Computed values

- Cd2SnZnO4 (Pmm2), -1.5% strain along [001], no Poisson relaxation: PBE+D3(BJ) average nearest-neighbor distance 2.062 Å, shortest Cd nearest-neighbour distance 2.152 Å, largest Cd–ligand distance in the first coordination shell 2.233 Å
- SnSiO4 (Cmmm), +3% equibiaxial strain in (010), other strain components zero: PBE average nearest-neighbor distance 1.908 Å, shortest Si nearest-neighbour distance 1.843 Å, largest Si–ligand distance in the first coordination shell 1.916 Å
- PdNi3Sn2Si2 (Pm), -1.5% equibiaxial strain in (001), other strain components zero: PBEsol average nearest-neighbor distance 2.341 Å, shortest Si nearest-neighbour distance 2.238 Å, largest Si–ligand distance in the first coordination shell 2.465 Å
- ZnRh2O4 (zinc rhodate) (Fd-3m), in the MnRh2O4 lattice: r2SCAN average nearest-neighbor distance 2.037 Å, average distance from the Zn site to its 4 nearest neighbors 2.025 Å
- TaHf5 (P-62m), in the ScHf5 lattice: r2SCAN average nearest-neighbor distance 3.101 Å, average distance from the Ta site to its 12 nearest neighbors 3.145 Å
- YAlO3 (yttrium monoaluminate) (R32), -3% strain along [0001], no Poisson relaxation: PBEsol average nearest-neighbor distance 1.987 Å, shortest O nearest-neighbour distance 1.951 Å, largest O–ligand distance in the first coordination shell 2.117 Å
- GeSi7 (P-43m), -3.6% equibiaxial strain in (001), other strain components zero: PBE average nearest-neighbor distance 2.323 Å, shortest Si nearest-neighbour distance 2.319 Å, largest Si–ligand distance in the first coordination shell 2.358 Å
- BiSbAs2O8 (Pm), +3% strain along [001], no Poisson relaxation: rVV10 average nearest-neighbor distance 1.793 Å, shortest O nearest-neighbour distance 1.701 Å, largest O–ligand distance in the first coordination shell 1.755 Å